Si (elemental silicon), ruthenium interstitial, lowest-energy structure taken separately for each charge by hybrid DFT (HSE06) → (0/-) CTL above the VBM 1.13 eV, rate of change with pressure of ET − EV for the (0/-1) level -19 meV/GPa, shift per unit pressure of the (0/-1) trap depth measured from the conduction band edge, EC − ET 1 meV/GPa; vs measured: Si (Fd-3m): defect level below the conduction band 0.14 eV (single crystal, for Ru, acceptor, interstitial, DLTS)
cubic ceric oxide, nitrogen interstitial by DD-RSH-CAM (remark: a lower state may be missing; r2SCAN misplaces the host's 4f levels; the carriers may be the host's own; a charge may not be stable; this method missed its lab check) → (-/3-) CTL above the VBM 4.58 eV, (-/3-) CTL below the CBM 0.55 eV
theta-aluminum(III) oxide, fluorine-for-oxygen substitution, lowest-energy structure taken separately for each charge by DD-r2SCAN (remark: not checked against measurements) → (+/-) CTL above the VBM 7.48 eV, rate of change with pressure of ET − EV for the (+1/-1) level 16 meV/GPa, shift per unit pressure of the (+1/-1) trap depth measured from the conduction band edge, EC − ET 30 meV/GPa
Co_S in free-standing monolayer 2H-WS2 by dielectric-dependent range-separated hybrid r2SCAN (remark: such values missed their lab check) → (+/0) CTL above the VBM 0.99 eV, (+/0) CTL below the CBM 1.93 eV, defect level ε(+1/0) with respect to the vacuum level -5.44 eV, (0/-) CTL above the VBM 2.38 eV, (0/-) CTL below the CBM 0.55 eV, defect level ε(0/-1) with respect to the vacuum level -4.06 eV
quartz-type germanium(IV) oxide, boron interstitial by hybrid DFT (HSE06) (remark: a lower state may be missing; not converged with the cell's size; the host's gap may be too narrow; this method missed its lab check) → (3+/+) CTL above the VBM 2.20 eV, (3+/+) CTL below the CBM 3.64 eV, (+/-) CTL above the VBM 5.12 eV, (+/-) CTL below the CBM 0.72 eV
GeSi3 (space group P-4m2), rhenium-for-silicon substitution, ordered alloy, 4-fold Si-coordinated 1c site, mean host bond length 2.36 Å by G0W0 from r2SCAN + r2SCAN relaxation energies (remark: spin-orbit coupling matters here, and is left out; less sure for a partly filled d or f shell; not converged with the cell's size; not checked against measurements) → (0/-) CTL above the VBM 0.39 eV
HfZrO4 (hafnium zirconate) (space group Cmmm), arsenic interstitial by G0W0 from r2SCAN + r2SCAN relaxation energies (remark: a lower state may be missing; the carriers may be the host's own; a charge may not be stable; the host's gap may be too narrow; the carriers probably lie mostly on the host's atoms; not converged with the cell's size; not checked against measurements) → (4-/5-) CTL above the VBM 5.16 eV
monoclinic zirconium(IV) oxide (space group P2_1/c), rhenium-for-zirconium substitution by DD-RSH-CAM (remark: spin-orbit coupling matters here, and is left out; less sure for a partly filled d or f shell) → (0/-) CTL above the VBM 5.34 eV, (0/-) CTL below the CBM 0.95 eV
cubic yttrium sesquioxide (space group Ia-3), palladium interstitial by DD-RSH-CAM (remark: a lower state may be missing; less sure for a partly filled d or f shell; a charge may not be stable; the host's gap may be too wide; this method missed its lab check) → (4+/3+) CTL above the VBM 1.71 eV, (4+/3+) CTL below the CBM 5.37 eV, (3+/2+) CTL above the VBM 1.76 eV, (3+/2+) CTL below the CBM 5.32 eV
Ge (germanium), monovacancy, total magnetization (μB): 1 for q = -1, 2 for q = -2, metastable minimum for q = -1 by hybrid DFT (HSE06) (remark: the spin is unsure; less sure for a partly filled level; depends on the cell's size) → (-/2-) CTL above the VBM 0.33 eV, (-/2-) CTL below the CBM 0.46 eV
N_O defect in a-In-Ga-Zn-O with a cation ratio of In:Ga:Zn = 4:2:3, mean across sites by DFT (r2SCAN) (remark: a learned potential made the glass; not checked against measurements, and a related check on crystals missed) → (+/-) CTL above the VBM 0.54 eV
C (space group Fd-3m), B on C's site next to Mg on C's site, in its lowest form at each charge by hybrid DFT (HSE06) → (0/-) CTL above the VBM 2.13 eV, rate of change with pressure of ET − EV for the (0/-1) level 3 meV/GPa, shift per unit pressure of the (0/-1) trap depth measured from the conduction band edge, EC − ET 3 meV/GPa